DFT results

Ge(001) 2×1 surface without co-adsorbates, reaction Cl* + H* → HCl(g) (recombinative desorption) at the two atoms of one dimer (Ge-Cl and Si-H), 2.56 nm² supercell | transition-state theory on r²SCAN+rVV10 (remark: this method missed its lab check on barriers; the products lie above the transition state; the saddle may be that of another motion) | log₁₀ of the first-order rate constant for barrier crossing at 300 °C, in s⁻¹: -4.1 | log₁₀ of the first-order rate constant for barrier crossing at 400 °C, in s⁻¹: -1.3 | log₁₀ of the first-order rate constant for barrier crossing at 500 °C, in s⁻¹: 0.8
SiO$_{2}$(101) surface (α-cristobalite) bearing 4.9 OH/nm² as single silanols, reaction O-Hf(NEtMe)(OH)2* + H2O → O-Hf(OH)3* + HNEtMe (co-reactant's ligand exchange; following O-H* + Hf(NEtMe)4 → O-Hf(NEtMe)3* + HNEtMe and then O-Hf(NEtMe)3* + H2O → O-Hf(NEtMe)2(OH)* + HNEtMe and then O-Hf(NEtMe)2(OH)* + H2O → O-Hf(NEtMe)(OH)2* + HNEtMe; the grafted Hf is bonded to one O and one OH of the surface), 1.63 nm² supercell | transition-state theory on HSE06-D3(BJ)//r²SCAN+rVV10 (remark: r2SCAN+rVV10 missed its lab check on barriers) | log10[k(100 °C)/s⁻¹], starting from the adsorbed state: 11.4 | log10[k(200 °C)/s⁻¹], starting from the adsorbed state: 11.5 | log10[k(300 °C)/s⁻¹], starting from the adsorbed state: 11.6 | log10[k(400 °C)/s⁻¹], starting from the adsorbed state: 11.7
2×1-reconstructed Si(001), otherwise Cl-terminated, reaction AsH3(g) → AsH2* + H* (dissociative adsorption) at the two atoms of one dimer (bare Si and bare Si), 2.36 nm² supercell | transition-state theory on HSE06-D3(BJ)//r²SCAN+rVV10 with a ωB97M-V cluster correction (remark: r2SCAN+rVV10 missed its lab check on barriers) | log10[k(1000 °C)/s⁻¹], starting from the adsorbed state: 9.7